DFT results

r2SCAN run on Fe3 Nb4 (space group P6/mmm, no. 191) finished: self-consistent anisotropy field in r2SCAN = -6.6 T, self-consistent magnetic hardness κ in r2SCAN = 0.00, self-consistent bound on the energy product in r2SCAN = 0 kJ/m³, magnetisation μ0M in r2SCAN = 0.60 T